r²SCAN run on adsorbate-free InAs(110), recoil ejection of As from the surface, As recoil perpendicular to and away from the surface, outermost site, 3 As–In surface bonds, cell area 1.57 nm², 0 K finished: mean As-In bond length between it and the substrate before the kick = 2.63 angstrom, QTAIM charge of the kicked As atom prior to the kick = -0.66 e, avg. Bader charge (bonded In neighbors, pre-kick) = 0.73 e